Calculated properties

single Cu adatom on Cu(111) with a 3:1 Cu:Mg mixed surface layer / transition-state theory on RPBE with r²SCAN+rVV10's prefactor (remark: not checked against measurements; the added element's arrangement is assumed) / rate per path of hopping in the easiest direction (25 °C): 18000 s⁻¹ / rate per path of hopping in the easiest direction (100 °C): 930000 s⁻¹ / rate per path of hopping in the easiest direction (250 °C): 8.2e+07 s⁻¹ / rate per path of hopping in the easiest direction (400 °C): 9.8e+08 s⁻¹
vacuum-separated HfO$_2$ (001) slab containing 6 cation planes and constructed from the non-centrosymmetric orthorhombic structure (space group Pca2_1), polar axis along c, 1×2 supercell (52 Å²) with 2 OH⁻ adsorbed on the positive surface and 2 H⁺ on the negative surface, 1 Ba substituting for Hf and 1 oxygen vacancy, dopants in the outermost cation layer of the positive polar surface / PBEsol on r²SCAN+rVV10 geometries (remark: not checked against measurements) / solution energy (taking up rock-salt BaO and giving off monoclinic HfO2): -1.813 eV per Ba
water-induced Si–C bond rupture in a low-κ organosilicate modeled as a SiF$_3$-CH$_3$ cluster in aqueous solution, 1 further explicit water, in pure water, associative path / PBE0-D3(BJ)/SMD//B3LYP-D4 (remark: this method missed its lab check; a lower path may exist) / Gibbs energy barrier at 25 °C (largest rise from the reactants or any minimum reached first): 179.6 kJ/mol / log10 of the Eyring rate per bond in s⁻¹ (25 °C, in pure water): -18.7
1L-MoS$_2$ on polar 1L-CuBiP$_2$S$_6$, 2×2/1×1 stack, matching strain applied to the polar layer, its Cu-free side facing MoS$_2$ and its polarization P pointing away / HSE06-D3(BJ) on r²SCAN+rVV10 geometries (remark: not checked against measurements) / electrostatic potential step (vacuum above minus below): -0.310 V